Computed values

| compound | space group | system | theory | result |
|---|---|---|---|---|
| BiSbSe4 | Cmcm, no. 63 | - | r2SCAN meta-GGA | density 5.116 g/cm³; mean distance to the nearest neighbour 2.530 Å; lattice constant a 9.541 Å; lattice constant b 8.828 Å; lattice constant c 9.968 Å; mean distance from the Sb site to its 4 nearest neighbours 2.500 Å |
| MoPb2 | P6_222, no. 180 | - | r2SCAN meta-GGA | lowest optical phonon at the zone centre (negative if imaginary) 46.86 cm⁻¹ |
| ordered Sn0.5Si0.5O2 | Cmmm, no. 65 | -0.5% biaxial strain in the (001) plane | PW91 | energy relative to the unstrained cell 0.646 meV/atom; mean in-plane stress, positive in tension -1.976 GPa |
| Mg2Zn | R32, no. 155 | - | MACE-MPA-0 (machine-learned potential) | volume 20 Å³ per atom |